Simulation summary

PBE+U predicts that MnPa2O6 [No. 15] has a formation energy of -3.56 eV per atom. r²SCAN+rVV10 gives Fr2CdPbPo4 [C2] a formation energy of -0.55 eV per atom.